Calculated properties

AuGeBi (P3m1) was studied in DFT-r2SCAN, where its elastic constant C13 equals 56.48 GPa, its elastic constant C33 equals 70.60 GPa, its elastic constant C44 equals 19.08 GPa, its Poisson's ratio (Hill average) equals 0.417, its longitudinal speed of sound in a polycrystal equals 2.224 km/s and its transverse speed of sound in a polycrystal equals 0.838 km/s.